Simulation summary

diffusion of the interstitial O along the coincidence interface of RuAl(110) with Ti-terminated TiN(111), 13:21 lattice match, 11.3° rotation, strains of 1.7% and -1.2% in TiN; r2SCAN (remark: this method missed its lab check; an idealized interface); E_segr vs the same defect in bulk RuAl (<0 = bound): -2.33 eV
diffusion of the pair of substitutional Cl and a vacancy on Ru sites along the Σ5 (310)[001] symmetric tilt grain boundary in CsCl-type RuAl; r2SCAN (remark: not checked against measurements); E_segr vs the same defect in bulk RuAl (<0 = bound): -2.46 eV